Simulation summary

Within r2SCAN-D4/SMD//B3LYP-D4, the aqueous cleavage of the Si-O bond of SiF3-OSi(CH3)3 (a cluster model of a silylated oxide or low-k film) by HF with H3O⁺ (3 further explicit waters, etchant at 1 mol/L, its parts already together, associative path) (remark: this method missed its lab check) is found to have a Gibbs energy barrier at 25 °C (largest rise from the reactants or any minimum reached first) of 54.4 kJ/mol and a log10 of the Eyring rate per bond in s⁻¹ (25 °C, 1 mol/L of preassociated etchant) of 3.3.